Simulation summary

DFT-r2SCAN run on SrZnOS (Pbca) finished: energy above the convex hull = 9 meV per atom, E_coh = 4.31 eV atom⁻¹, volumetric mass density = 4.28 g/cm^3
r²SCAN shifted to the HSE06 gap run on Mg2VO7P (Cm, #8) finished: photon energy at which the direct absorption coefficient reaches 1 μm⁻¹ = 4.71 eV, calculated excess of the optical onset over the energy gap = 0.05 eV, photon energy at which the direct absorption coefficient reaches 10 μm⁻¹ = 4.81 eV, absorption coefficient at 589 nm from direct transitions = 0.00 per μm, limiting efficiency of a 0.5-micrometre-thick solar cell based on the direct absorption spectrum = 0.0 %
DFT-r2SCAN run on Al9Co4Ti11 (Cmmm, #65) finished: atomic volume = 15.1 Å^3/atom
r²SCAN shifted to the HSE06 gap with spin–orbit coupling run on FrGeF5 (Imma, #74) finished: photon energy at which the direct absorption coefficient reaches 1 μm⁻¹ = 7.95 eV, calculated excess of the optical onset over the energy gap = 0.21 eV, photon energy at which the direct absorption coefficient reaches 10 μm⁻¹ = 8.53 eV, absorption coefficient at 589 nm from direct transitions = 0.00 per μm, limiting efficiency of a 0.5-micrometre-thick solar cell based on the direct absorption spectrum = 0.0 %
DFT-r2SCAN run on Y11Au4Al9 (Cmmm) finished: plasma frequency ω_p = 2.71 eV, root mean square (RMS) electron velocity on the Fermi surface = 3.46 ×10⁵ m/s, resistivity–mean free path product (ρλ) = 26.0 ×10⁻¹⁶ Ω m², minimum plasma frequency = 1.78 eV, Drude plasma energy (maximum over directions) = 3.94 eV, resistivity–mean free path product along the best axis = 13.1 ×10⁻¹⁶ Ω m²
DFT-HSE06 run on RhAuCl4 (C2/c, #15) finished: calculated minimum direct band gap = 3.25 eV, calculated E_g^SOC = 3.00 eV, calculated lowest direct energy gap with spin–orbit effects = 3.09 eV
r²SCAN+rVV10 run on K2IrBr6 (Fm-3m) finished: d ln M/d ln V = 0.07, hydrostatic bulk modulus = 21.1 GPa
DFT-r2SCAN run on CoFe3YB (P6/mmm, #191) finished: d_NN(Fe–B) = 2.12 Å, d_NN(Fe–Co) = 2.47 Å, d_NN(Y–B) = 2.94 Å, d_NN(Y–Co) = 2.94 Å
DFT-HSE06 run on Ac4O2S3F2 (P-3m1, #164) finished: calculated energy gap = 3.91 eV
DFT-r2SCAN run on ZnBiF6 (P-31c, #163) finished: second-order elastic constant C11 = 38.2 GPa, second-order elastic constant C12 = 8.8 GPa, second-order elastic constant C13 = 22.4 GPa, second-order elastic constant C33 = 78.2 GPa, second-order elastic constant C44 = 38.5 GPa, second-order elastic constant C15 = 5.0 GPa
DFT-r2SCAN run on Ti3HfC4 (Pm-3m, #221) finished: unscreened free-carrier plasma energy ħω_p = 3.43 eV, lowest plasmon excitation energy = 11.37 eV, solar absorptivity of the opaque material = 49 %, daylight transmittance of a 10 nm film = 26 %, interband ε_2 averaged over 800–2500 nm = 27
DFT-HSE06 run on NpTlNaBr6 (P-31c, #163) finished: calculated energy gap = 2.27 eV
DFT-r2SCAN run on Sc3Ru5Si2 (P4/mbm) finished: unscreened free-carrier plasma energy ħω_p = 3.48 eV, lowest of the three principal unscreened plasma energies = 2.86 eV, lowest plasmon excitation energy = 20.17 eV, solar absorptivity of the opaque material = 47 %, daylight transmittance of a 10 nm film = 28 %, width of the hyperbolic frequency range = 0.00 eV
DFT-r2SCAN run on Sr3Tl2O6 (Pbam, #55) finished: m_e* (DOS) = 0.36 m0, 300 K effective density of conduction-band states N_C = 5.5e+18 cm^-3, CB1–CB2 separation = 0.59 eV, hole eff. mass = 1.8 m0, DOS effective mass m*_DOS (holes) = 2.3 m0, effective density of states at the valence band edge at 300 K = 8.8e+19 cm^-3
DFT-r2SCAN run on AgCuTiS3 (P21/m) finished: m*_h,b = 0.36 m0, hole eff. mass (14° from a) = 1.7 m0, valence-band hole effective mass at an angle of 14° to the reciprocal axis c* = 1.8 m0
DFT-r2SCAN run on B2 ZnNi finished: plasma frequency ω_p = 6.49 eV, root mean square (RMS) electron velocity on the Fermi surface = 7.16 ×10⁵ m/s, resistivity–mean free path product (ρλ) = 9.02 ×10⁻¹⁶ Ω m², spin polarization P of the electric current = 39 %